DFT results

Task: estimate the GLLB-SC result for a two-dimensional structure of molybdenum disulfide (in-plane strain: +2.4%, biaxial).
Answer: electron band mass 0.37 m₀

Experiment gives TiAl (P4/mmm) a formation enthalpy of -73 kJ/mol (from fcc Al and alpha-Ti).
Q: What does PBEsol give for titanium aluminide in R-3m?
A: The E_f is -0.2 eV per atom.